r2SCAN gives trigonal Na2BaPtH8 [P-3m1] a volume per atom of 13.1 Å³ per atom.